Simulation summary

At the r2SCAN+D3(BJ)-ATM level, Sc3RhGa2 (P4/mmm) shows a density of states N(E) averaged over approximately EF ± 0.2 eV of 0.460 states/eV per atom.

According to r²SCAN, the (001) face of TiAl (titanium aluminide) (I41/amd) (10.9 Å thick film) has a mean nearest-neighbor separation of 2.717 Å, a slab thickness between the outermost nuclei of 8.719 Å and a shortest interatomic contact of 2.716 Å.

At the PET-OMAD-S (machine-learned potential) level, a Pb-for-Ta substitution in Ta2Sn (I4/mmm) (1 of 18 replaced) shows a ΔE_sub of 1.98 eV.

At the GGA-PBEsol level, HfWO4(100) surface (Cmmm) (10.2 Å thick film) shows a density of states N(E) averaged over approximately EF ± 0.2 eV of 0.438 states/eV per atom.

At the r²SCAN level, Pb substituting for Sn (next to 3 Si and 1 Sn) in Sn5Ge7Si4 (P3m1) (1 in 15) shows a unit-cell parameter a of 4.165 Å, a c lattice constant of 27.48 Å, an average bond length at the dopant site (4 nearest neighbors) of 2.683 Å and a relative change in volume per atom of 0.387 %.

According to LDA, a slab model of the (001) surface of Ir2Ni (t_film ≈ 12 Å, surface ∥ parent {110}_cubic) has a vacuum work function of 5.04 eV.

According to HSE, a Pb-for-Ru substitution in CsCl-type ruthenium monosilicide (Pm-3m) (25% Pb substitution) has a density of states N(E) averaged over approximately EF ± 0.4 eV of 0.228 states/eV per atom.

At the r²SCAN level, In4PSb3(11-20) surface (R3m) (4.5 Å thick film) shows a theoretical min. direct gap of 1.721 eV.

According to r²SCAN, RbGaP (C2/m) has a formation energy per atom of -0.50 eV per atom.

At the HSE level, Te substituting for Cu in CaCuO2 (P4/mmm) (1 in 8) shows a density of states N(E) averaged over approximately EF ± 0.4 eV of 0.103 states/eV per atom.

According to HSE, BaAgSbSe3(010) surface (P21/m) (8.5 Å thick film) has an ionisation energy of 4.79 eV.

According to HSE, Cu3Sn(11-20) surface (P63/mmc) (13.7 Å thick film) has a vacuum work function of 4.42 eV.